optB88-vdW//rev-vdW-DF2 predicts that the reaction Ru(EtCp)(dmpd)* + O* → Ru(CH3C(CH2)CHC(CH2)CH2)(EtCp)* + OH* on Ru(10-15) (dmpd: 2,4-dimethylpentadienyl) (remark: the same calculation in rev-vdW-DF2 missed its lab check; the barrier may be too low, as DFT didn't follow the whole path; the barrier may be far too high, as the path may not begin at the reactant's lowest pose) has a ΔE‡ from the separately adsorbed reactants of 2.34 eV.
HSE06 ΔSCF on r2SCAN+rVV10 geometries predicts that a Cl atom (bonded to Al, and to Hf of the surface) of intact adsorbed AlMe2Cl on bare monoclinic HfO2(-111) (coverage 0.76 per nm²) (remark: not checked against measurements) has a core-level Cl 2p3/2 binding-energy shift (relative to Cl bonded to Al in gaseous AlMe2Cl) of -1.03 eV.
HSE06 ΔSCF on r2SCAN+rVV10 geometries gives an F atom (bonded to Ga of the surface; F-surface Ga 1.76 Å) of reacted XeF2 (split into Xe (on Zn) and 2 × F (on Ga)) on clean a-InGaZnO4 slab (adsorbed at a surface density of 0.86 × 10¹⁴ per cm²) (remark: not checked against measurements; one small patch, and a learned potential made the glass; other products may be lower) a F 1s core-level shift (CLS) from the line of F bound to Xe in gas-phase XeF2 of -0.89 eV.
r2SCAN+rVV10 predicts that RuO4 adsorbed on a full inhibitor layer of 2,2,6,6-tetramethyl-3,5-heptanedione (enol) (bound by Hthd + NH2* → C11H19O2* + NH3; 1.7 per nm²) on a-Si3N4 with 4.3 NH2/nm² and 4.3 NH/nm² (surface cell area 1.16 nm²) (remark: its electronic state is in doubt; one patch of a glass that a learned potential made; the slab has a lower form) has a closest approach of the molecule's O to any inhibitor H atom of 2.48 angstrom, a height of the precursor's Ru relative to the undisturbed layer's topmost non-H atom of 0.9 angstrom and a q_Bader of the adsorbed molecule of -0.27 e.
ωB97M-V//ωB97X-D3(BJ) predicts that the reaction HfOCl2⁺(g) → HfOCl(g) + Cl⁺(g) (remark: not checked against measurements) has a dissociation energy (T = 0 K) of 7.74 eV.
PBEsol (partly with r2SCAN force constants) + T-matrix and Boltzmann transport predicts that Al-site Sc in α-Al2O3 (uncharged defects at 1E20/cm3, mean over crystal directions) (remark: the same calculation in r2SCAN missed its lab check) has a lattice thermal conductivity κ_L at 200 K of 56.9 W/m-K, a lattice thermal conductivity κ_L at 400 K of 22.9 W/m-K and a lattice thermal conductivity κ_L at 600 K of 15.0 W/m-K.
B3LYP-D4/C-PCM with no outer waters predicts that the uncharged aqueous species [RuO(O2)(OH)2(H2O)] (trigonal bipyramidal, triplet, ligand bound by 1 O; ligand, in any protonation state: peroxide) (remark: a ligand is largely a radical, so the oxidation state is only formal) has an O–H bond length of the H with the most positive partial charge of 0.974 angstrom, a zero-point vibrational energy (ZPVE) of 162.7 kJ/mol and a number of atoms coordinated to Ru of 5.
TASK on r2SCAN geometries predicts that the P42/mnm phase of SnO2 in which hafnium substitutes for 2.08% of the tin atoms (5.7×10²⁰ dopants per cm³) (non-SOC calculation, ordered array of neutral impurities, host at its undoped r2SCAN lattice constants) (remark: not checked against measurements) has a no. of free carriers per dopant (host conduction or valence band) of 0.00.
ωB97M-V/SMD//B3LYP-D4 with no outer waters predicts that the aqueous conversion of [Hf(C3H2O4)(OH)3(H2O)]⁻ (distorted octahedral, singlet, ligand bound by 2 carboxyl O) to [Hf(C3H2O4)(OH)3(H2O)2]⁻ (octahedral, singlet, ligand bound by 1 carboxyl O) (balanced by liquid water; ligand, in any protonation state: malonate) (remark: not checked against measurements) has a standard free energy change ΔG° at 25 °C of 21.3 kJ/mol.
RPBE on rescaled PBEsol geometries gives brittle cleavage along a (110) sheet of Sn solutes occupying Fe lattice sites in Fe (#229) (Sn coverage 4.55 atoms nm⁻² or 1 per 4 primitive 1×1 cells, no net cell charge, cleavage through a 1.97 Å interlayer gap) (remark: not checked against measurements) a rigid ΔW_sep per Sn atom (doped minus pure crystal) of -1.32 eV, a critical cleavage stress σ_c for rigid separation, estimated at the PBEsol peak-stress opening of 25.8 GPa and a peak traction change Δσ_max/σ_max,0 relative to the pure crystal (estimated at the PBEsol peak opening) of -14.5 %.
RPBE + transition-state theory with r2SCAN vibrations gives Al_Cu-V_Cu pair in Al2Cu (#140) (remark: the same calculation in r2SCAN missed its lab check on diffusion in compounds) a log10(D_defect,c / cm² s⁻¹) at 300 °C of -8.9.
HSE06 ΔSCF predicts that an Al atom (bonded to 3 O at 1.73 to 1.88 Å; 1.6 Å from the defect's centre; 1.1 Å into the amorphous Al2O3 from the interface) at an O vacancy (charge 0; 1.2 Å into the amorphous Al2O3 from the interface) in a stack of a-Al2O3-coated a-SiO2 (remark: atoms' shifts narrowly missed their lab check; one small model of the interface; the frozen core made Al's shifts 12% off in test molecules) has an Al 2p core-level shift relative to the same atom in the defect-free structure of -1.21 eV.
PBEsol (partly with r2SCAN force constants) + T-matrix and Boltzmann transport predicts that Si-site Sn in 4H-SiC (#186) (polytype 4H, site Si_h, defect charge q = 0, directional avg.) (remark: the same calculation in r2SCAN missed its lab check; from a small supercell, whose images affect the defect strongly) has a lattice thermal conductivity (LTC) with 1 × 10^17 defects/cm^3 at T = 300 K of 420 W/m-K, a 300 K lattice thermal conductivity at a defect density of 1E18 cm-3 of 385 W/m-K, a lattice thermal conductivity at 300 K for a defect concentration of 1 × 10¹⁹ cm⁻³ of 292 W/m-K and a κ_L at 300 K with 1 × 10²⁰ defects/cm³ of 159 W/m-K.
ωB97M-V//r2SCAN+rVV10 predicts that the reaction Sc* + 3 F* → Sc vacancy + ScF3(g) at a top Sc atom (originally bonded to 5 F) on ScF3(100) at its fivefold site (1.62 nm² supercell) (remark: not checked against measurements; the vacancy's form may be peculiar to r2SCAN+rVV10) has an etch product desorption energy of 5.45 eV.
RPBE//rev-vdW-DF2 predicts that the reaction Pt(Cp)* → Pt* + (Cp)* on Si-terminated PtSi(011) (axes b < a < c) (remark: this method puts whole depositions too far uphill) has a reaction energy with each species adsorbed separately of 0.38 eV.
DD-PBE0 on r2SCAN geometries gives molybdenum interstitial in amorphous HfAl2O5 (electron chemical potential at midgap) (remark: not checked against measurements; a learned potential made the glass; a higher charge may be more stable) a most stable charge state of 3 e.